Calculated properties

| Compound | Space group | Method | Bulk modulus K [GPa] |
|---|---|---|---|
| cubic Na3SbSe4 | - | GGA-PBE | 19 |
| rhombohedral TiNbRu4Al2 | R-3m, No. 166 | GGA-PBEsol | 238 |